Calculated properties

Compound & Space group & Case & Functional & Remark & Result \\
\hline
Nb₂PtTa₂ & Cm, #8 & +3.6% strain along the [010] axis, no transverse cell relaxation & HISS & - & density of electronic states g(E) within roughly 0.2 eV on either side of the Fermi level 0.582 states/eV per atom; elastic strain energy 20.05 meV/atom; uniaxial stress (+ tensile, − compressive) 10.22 GPa \\
AlAuMnRu & F-43m, #216 & - & mBEEF & - & density of electronic states g(E) within roughly 0.2 eV on either side of the Fermi level 0.449 states/eV per atom; mean Fermi velocity ⟨vF⟩ 4.568 10⁵ m/s; spin polarization around the Fermi energy 2.28 %; maximum local spin moment 3.953 μ_B \\
GaMg₂Pd₃ & P-3m1, #164 & at the lattice parameters of Mg₂Pd₃Sn & LDA (VWN) & - & density of electronic states g(E) within roughly 0.2 eV on either side of the Fermi level 0.418 states/eV per atom \\
C₄Nb₃Zr & Cmmm, #65 & - & SOGGA & - & density of electronic states g(E) within roughly 0.2 eV on either side of the Fermi level 0.346 states/eV per atom \\
B1 AsIn & - & uniaxial [110] strain of -3% & HISS & - & density of electronic states g(E) within roughly 0.2 eV on either side of the Fermi level 0.430 states/eV per atom; mean Fermi velocity ⟨vF⟩ 8.994 10⁵ m/s; uniaxial stress (+ tensile, − compressive) -2.503 GPa \\
CsCl-type IrTi & - & - & MS-B86bl & - & density of electronic states g(E) within roughly 0.2 eV on either side of the Fermi level 1.638 states/eV per atom \\
TaW₄ & R-3m, #166 & +1% biaxial strain parallel to (11-20) & OFR2 & - & density of electronic states g(E) within roughly 0.2 eV on either side of the Fermi level 0.382 states/eV per atom; elastic strain energy 4.290 meV/atom; average in-plane normal stress (+ tensile, − compressive) 4.582 GPa \\
FeMn₃Sc₂ & R-3m, #166 & - & r²SCAN & - & density of electronic states g(E) within roughly 0.2 eV on either side of the Fermi level 0.867 states/eV per atom; spin polarization around the Fermi energy -23.85 %; maximum local spin moment 2.375 μ_B \\
CdPt₅Sb & P4/mmm, #123 & - & LDA & - & density of electronic states g(E) within roughly 0.2 eV on either side of the Fermi level 0.444 states/eV per atom \\
Al₂ScTiZn₄ & P4/mmm, #123 & - & r²SCAN & - & density of electronic states g(E) within roughly 0.2 eV on either side of the Fermi level 0.426 states/eV per atom; spin polarization around the Fermi energy 28.12 %; maximum local spin moment 0.920 μ_B \\
MoS₆TaV & P3m1, #156 & - & HSE06+D3(BJ) & - & density of electronic states g(E) within roughly 0.2 eV on either side of the Fermi level 0.198 states/eV per atom; spin polarization around the Fermi energy 9.71 %; maximum local spin moment 1.244 μ_B \\
Au4CuSi & P4/mmm & - & HISS & - & density of electronic states g(E) within roughly 0.2 eV on either side of the Fermi level 0.263 states/eV per atom \\
Co₂Cr & P6₃/mmc, #194 & - & r²SCAN & - & density of electronic states g(E) within roughly 0.2 eV on either side of the Fermi level 1.016 states/eV per atom; isotropic shear modulus μ (Hill approximation) 135.6 GPa; modulus of elasticity (Hill average) 349.5 GPa; single-crystal elastic constant C11 474.6 GPa; single-crystal elastic constant C12 219.0 GPa; single-crystal elastic constant C13 137.8 GPa \\
AsB₄N₂P & R3m, #160 & - & AM05 & - & density of electronic states g(E) within roughly 0.2 eV on either side of the Fermi level 0.028 states/eV per atom \\
ScCdNi4 & F-43m & +2% uniaxial strain along [001] & r²SCAN & - & density of electronic states g(E) within roughly 0.2 eV on either side of the Fermi level 0.632 states/eV per atom; elastic strain energy 2.709 meV/atom; uniaxial stress (+ tensile, − compressive) 3.268 GPa \\
CMgNi₂Rh & P4/mmm, #123 & - & LDA (VWN) & - & density of electronic states g(E) within roughly 0.2 eV on either side of the Fermi level 0.664 states/eV per atom \\
Cu3Au-type Ir₃Sc & - & - & TM & - & density of electronic states g(E) within roughly 0.2 eV on either side of the Fermi level 1.028 states/eV per atom; mean Fermi velocity ⟨vF⟩ 3.980 10⁵ m/s \\
Au₃SbSeTe₃ & R3m, #160 & - & vdW-DF3-opt1 & - & density of electronic states g(E) within roughly 0.2 eV on either side of the Fermi level 0.596 states/eV per atom \\
Al₃CuNi₂ & Cmmm, #65 & - & GGA-PBEsol & - & density of electronic states g(E) within roughly 0.2 eV on either side of the Fermi level 0.272 states/eV per atom \\
L12 Pd₃Ti & - & uniaxial [111] strain of -3% & GGA-PBEsol & doubtful: the average over energy may be far from the value at the Fermi level itself, and can even change the other way & density of electronic states g(E) within roughly 0.2 eV on either side of the Fermi level 0.539 states/eV per atom; mean Fermi velocity ⟨vF⟩ 2.171 10⁵ m/s \\
CuRu₅ & P-6m2, #187 & - & WC & - & density of electronic states g(E) within roughly 0.2 eV on either side of the Fermi level 0.853 states/eV per atom \\
GeSiTa₂Zr₂ & P4mm, #99 & at the lattice parameters of Ta₂V₂GeSi & optB88-vdW & - & density of electronic states g(E) within roughly 0.2 eV on either side of the Fermi level 0.532 states/eV per atom \\
InNi₂Sn & P4/mmm, #123 & - & AM05 & - & density of electronic states g(E) within roughly 0.2 eV on either side of the Fermi level 0.327 states/eV per atom; mean Fermi velocity ⟨vF⟩ 7.209 10⁵ m/s \\
SrMgZnGa2 & I-4m2 & +1.5% biaxial strain in the (110) plane & GGA-PBEsol & - & density of electronic states g(E) within roughly 0.2 eV on either side of the Fermi level 0.438 states/eV per atom; elastic strain energy 2.937 meV/atom; average in-plane normal stress (+ tensile, − compressive) 1.451 GPa \\
ZrRuCu2 & P4/mmm & - & r²SCAN & - & density of electronic states g(E) within roughly 0.2 eV on either side of the Fermi level 0.201 states/eV per atom; mean Fermi velocity ⟨vF⟩ 4.478 10⁵ m/s; Drude plasma energy ħω_p averaged over directions 2.961 eV; unscreened plasma energy in the basal plane 3.069 eV; Drude ħω_p (c-axis component) 2.732 eV; orientation-averaged ρλ product 32.84 10⁻¹⁶ Ω m² \\
Al₃Ga & Pm-3m, #221 & - & HSE & - & density of electronic states g(E) within roughly 0.2 eV on either side of the Fermi level 0.309 states/eV per atom; mean Fermi velocity ⟨vF⟩ 15.23 10⁵ m/s \\
AlPt & P4/mmm, #123 & - & GGA-PBEsol & - & density of electronic states g(E) within roughly 0.2 eV on either side of the Fermi level 0.335 states/eV per atom \\
Al₃Cu₂NiTiY₂ & Amm2, #38 & - & vdW-DF3-opt2 & - & density of electronic states g(E) within roughly 0.2 eV on either side of the Fermi level 0.886 states/eV per atom \\
MnRh₂ & C2/m, #12 & - & WC & not the ground state & density of electronic states g(E) within roughly 0.2 eV on either side of the Fermi level 1.261 states/eV per atom; spin polarization around the Fermi energy 41.77 %; maximum local spin moment 3.129 μ_B \\
Ag₂FePd₃ & P4/mmm, #123 & - & GGA-PBEsol & doubtful: it relaxed to a cell whose proportions differ from the given one's by over 8% & density of electronic states g(E) within roughly 0.2 eV on either side of the Fermi level 0.613 states/eV per atom; spin polarization around the Fermi energy -48.06 %; isotropic shear modulus μ (Hill approximation) 54.47 GPa; modulus of elasticity (Hill average) 147.1 GPa; single-crystal elastic constant C11 244.6 GPa; single-crystal elastic constant C12 100.8 GPa \\
AgO₄SbZn & I-4, #82 & at the lattice parameters of AgZnPO₄ & PBEsol+U & - & density of electronic states g(E) within roughly 0.2 eV on either side of the Fermi level 0.220 states/eV per atom \\
MgZr & P4/nmm, #129 & - & r²SCAN & - & density of electronic states g(E) within roughly 0.2 eV on either side of the Fermi level 0.580 states/eV per atom; mean Fermi velocity ⟨vF⟩ 4.503 10⁵ m/s; Drude plasma energy ħω_p averaged over directions 4.260 eV; unscreened plasma energy in the basal plane 4.631 eV; Drude ħω_p (c-axis component) 3.400 eV; orientation-averaged ρλ product 16.34 10⁻¹⁶ Ω m² \\